DFT results

## C54 TiSi2(001)/wurtzite AlN(000-1) (N-terminated) coincidence interface with As at a substitutional Si site, one solute atom per 0.79 nm², matched at 4:9 surface cells, rotated by 0.1°, AlN strained by 2.5% and 1.9%, with a the shortest axis and c the longest
r2SCAN meta-GGA results
remark: not checked against measurements; an idealized interface, with no sites tried inside the AlN
E_seg at the most stable segregation site, relative to a substitutional site in bulk TiSi2 (negative if bound): -0.32 eV

## P in place of Ti at the coincidence-lattice heterointerface of C54 TiSi2(001) and body-centred cubic Ta(110), substituting on the most compressed Ti site, one solute atom per 1.18 nm², matched at 6:15 surface cells, rotated by 10.7°, Ta strained by 1.6% and 0.2%, with a the shortest axis and c the longest
r2SCAN meta-GGA results
remark: not checked against measurements; an idealized interface, with no sites tried inside the Ta
segregation energy from substitutional solution in the TiSi2 bulk (negative when the solute is bound): -1.37 eV